{"compound": "ZrScSe", "space_group": "P4/nmm", "system": "(101) facet, thickness t = 10.4 Å", "method": "WC", "electronic DOS in a window of about ±0.2 eV centered on the Fermi energy [states/eV per atom]": 1.051}
{"compound": "Ga2SeSTe", "space_group": "Cc", "method": "WC", "electron effective mass m* [m_0]": 0.35}
{"compound": "Ga₃AlInSb₅", "space_group": "Cm", "method": "r2SCAN+D4", "hole conductivity effective mass (directional harmonic mean) [m_0]": 0.081, "50th-percentile optical transition energy [eV]": 3.355}
{"compound": "hexagonal tungsten silicide", "system": "Fe_W center, on 1 of 9 sublattice sites", "method": "TASK", "total spin moment m_s of the cell [Bohr magnetons]": 2.029, "maximum local spin moment [Bohr magnetons]": 2.355}